First-principles data

wurtzite AlN (P63mc), Ag on Al's site, charge +1, spin 3/2, about C3v symmetry, nucleus: Al with 4 N at 1.88 to 1.89 Å, 3.14 Å from the atom with the most spin, mean of 3 alike
functional: HSE06 hybrid DFT
remark: the isotropic part lacks core polarization
²⁷Al isotropic hyperfine coupling constant: -4.49 MHz
b(²⁷Al) = (A_∥ − A_iso)/2: 0.38 MHz

corundum (Al2O3), pair made of Si replacing Al and Si replacing Al, charge -1, spin 1/2, about C3 symmetry, nucleus: Al with 6 O at 1.84 to 2.01 Å, 4.37 Å from the atom with the most spin, mean of 3 alike
functional: PBEsol on HSE06 geometries
remark: this charge is never the stable one; the isotropic part lacks core polarization
²⁷Al isotropic hyperfine coupling constant: 12.1 MHz
b(²⁷Al) = (A_∥ − A_iso)/2: 0.69 MHz